DFT results

indium pyrosilicate (space group C2/m, no. 12) was studied in r2SCAN with the gap of HSE06, with independent particles, where its largest principal value of the long-wavelength refractive index n$_{∞}$ equals 1.77 and its WDD single-effective-oscillator energy E$_{o}$ equals 11.3 eV.
MgZr$_{2}$O$_{5}$ (space group Cmcm, no. 63) was studied in r2SCAN with the gap of HSE06, with independent particles, where its largest principal value of the long-wavelength refractive index n$_{∞}$ equals 1.93 and its WDD single-effective-oscillator energy E$_{o}$ equals 10.2 eV.